DFT results

| formula | space group | case | experiment | method | calculated largest E_g near the Fermi energy [eV] | calculated gap between the highest occupied and lowest unoccupied levels [eV] |
|---|---|---|---|---|---|---|
| ordered Cd₀.₇₅Hg₀.₂₅Te | No. 6 | neutral antisite Cd on the Hg sublattice (Cd_{Hg}), 32-atom supercell | Cd0.75Hg0.25Te (alloy, F-43m): optical gap = 1.03 eV (film, electrodeposited, annealed at 300 C, optical absorption) | revPBE | 0.688 | 0.688 |
| Te₅Se₇ | No. 1 | neutral Te-site vacancy (V_{Te}) (site 2 of 5), 36-atom supercell | - | DFT-PBEsol | 0.218 | 0.218 |